r2SCAN+rVV10 predicts that MoCl5 adsorbed on a full inhibitor layer of pivalic acid (bound by tBuCOOH + OH* → C5H9O2* + H2O; 2.8 per nm²) on a-SiO₂ with a surface OH coverage of 4.1 per nm² (1.45 nm² cell) (remark: one patch of a glass that a learned potential made; the slab has a lower form) has a nearest-neighbor distance from the molecule's Cl to surface H of 2.25 Å, a shortest molybdenum–oxygen distance, from the molecule to an inhibitor of 2.11 Å, a height of the precursor's Mo relative to the undisturbed layer's topmost non-H atom of -1.4 Å and a net Bader charge of the adsorbed molecule of -0.12 e.